Zr5Pd (space group P4/mmm) by r2SCAN meta-GGA => lightness (L*) 82, CIELAB red-green coordinate a* 1, CIELAB yellow-blue coordinate b* 5, C* 5
Sr2CuAuSb2 (space group P-6m2) by r2SCAN+rVV10 => lightness (L*) 77, CIELAB red-green coordinate a* -2, CIELAB yellow-blue coordinate b* 3, C* 4
Ca2Rh5Sn4 (space group Fmmm) by r2SCAN meta-GGA => lightness (L*) 77, CIELAB red-green coordinate a* 2, CIELAB yellow-blue coordinate b* 7, C* 7
Ba2AgAl2 (space group C2/c) by r2SCAN meta-GGA => lightness (L*) 77, CIELAB red-green coordinate a* -2, CIELAB yellow-blue coordinate b* 3, C* 3